Computed values

crystal & space group & theory & result & measured \\
\hline
HfZrSb & I4/mmm & r2SCAN & density ρ 9.71 g/cc; energy above the lowest-energy combination of other phases -5 meV/atom; cohesive energy 5.52 eV atom⁻¹; DOS(EF) 0.57 per eV per atom & - \\
Al₁₂Ru & Im3̄ & r2SCAN & density ρ 3.39 g/cc; energy above the lowest-energy combination of other phases 5 meV/atom; cohesive energy 3.98 eV atom⁻¹; DOS(EF) 0.26 per eV per atom & - \\
CoFeZr & Imma & r2SCAN & density ρ 7.89 g/cc; energy above the lowest-energy combination of other phases 47 meV/atom; cohesive energy 5.24 eV atom⁻¹; DOS(EF) 0.73 per eV per atom & - \\
Magnéli phase V₅O₉ & - & r2SCAN+rVV10 & density ρ 4.78 g/cc; energy above the lowest-energy combination of other phases -1 meV/atom; cohesive energy 6.31 eV atom⁻¹ & - \\
WMgSr₂O₆ & Fm3̄m & r2SCAN & density ρ 6.43 g/cc; cohesive energy 6.04 eV atom⁻¹ & - \\
Ga₂TaHf₃ & Fmm2 & r2SCAN & density ρ 12.64 g/cc; energy above the lowest-energy combination of other phases 19 meV/atom; cohesive energy 5.89 eV atom⁻¹; DOS(EF) 0.63 per eV per atom & - \\
AgCoHf₄ & P4/mmm & r2SCAN & density ρ 12.74 g/cc; energy above the lowest-energy combination of other phases 22 meV/atom; cohesive energy 5.68 eV atom⁻¹; DOS(EF) 0.54 per eV per atom & - \\
orthorhombic perovskite CrLaO₃ & - & r2SCAN & density ρ 6.76 g/cc; energy above the lowest-energy combination of other phases -128 meV/atom; cohesive energy 6.37 eV atom⁻¹ & density = 6.65 g/cm³ (theoretical full density) \\
Cs₂SiP₂ & Ibam & r2SCAN & density ρ 3.54 g/cc; energy above the lowest-energy combination of other phases -118 meV/atom; cohesive energy 3.19 eV atom⁻¹ & - \\
NaRhTe2 & P-3m1 & r2SCAN & density ρ 6.30 g/cc; energy above the lowest-energy combination of other phases -3 meV/atom; cohesive energy 3.46 eV atom⁻¹ & - \\
Fe₂SrOSe₂ & Pmmn & r2SCAN & density ρ 4.98 g/cc; energy above the lowest-energy combination of other phases 28 meV/atom; cohesive energy 4.55 eV atom⁻¹ & - \\